Simulation summary

* Mg$_4$RhCu (P4/mmm): r2SCAN meta-GGA imaginary part of the interband dielectric function at 0.5 eV 25, imaginary part of the interband dielectric function at 0.75 eV 28, imaginary part of the interband dielectric function at 1 eV 27, imaginary part of the interband dielectric function at 1.25 eV 28, imaginary part of the interband dielectric function at 1.5 eV 25, imaginary part of the interband dielectric function at 2 eV 16
* PbCrSeO$_6$ (C2): r2SCAN meta-GGA volume 13 Å3/atom
* C$_{12}$H$_{12}$N$_2$O$_8$S (P$\bar{1}$): r2SCAN+rVV10 ΔE$_{hull}$ 184 meV/atom, cohesive energy 4.98 eV/atom, calculated density 1.76 g/cm3
* SrPtSb2 (P21/m): r2SCAN+rVV10 shear modulus 23.2 GPa, Young's modulus 62.8 GPa, transverse contraction ratio 0.35, calculated density 8.22 g/cm3, bulk modulus of elasticity 70.5 GPa, universal anisotropy index A^U 0.20
* Ca3LaNi8 (R3m): r2SCAN meta-GGA volume dependence of the magnetic moment, ∂ln m/∂ln V 10.2, bulk modulus of elasticity 101 GPa
* Li$_4$GaAl$_3$O$_8$ (R$\bar{3}$m): r2SCAN meta-GGA volume 8 Å3/atom
* Cs$_2$OsBr$_2$F$_4$ (Fmmm): r2SCAN+rVV10 size of the spin moment per osmium atom with spin-orbit interaction included 0.91 μ_B
* YPd$_5$Si$_2$ (Immm): r2SCAN meta-GGA ΔH$_f$ -0.8 eV/atom